Crystal & System & Functional & Remark & Result \\
\hline
gaseous NiClBr & name: bromochloronickel & PBE0-D3(BJ)//ωB97X-D3(BJ) & not checked against measurements; not a one-electron transition, so may not be a spectrum's first strong band & vertical electron affinity EA_v 2.82 eV; vertical photodetachment energy of the anion 3.00 eV \\
V_O near the interface of orthorhombic Hf$_{0.5}$Zr$_{0.5}$O$_2$ with its (100) face on amorphous SiO$_2$ & 1.8 Å into the orthorhombic Hf0.5Zr0.5O2 from interface 1, total charge 0, reaction: the O vacancy + H2 → 2 H on its cations & DFT-HSE06 & one path at one site in one model; an end point may not be fully relaxed; more than one step, with one saddle converged; not checked against measurements & transition-state energy relative to the isolated neutral site and gas-phase H$_2$ 0.61 eV \\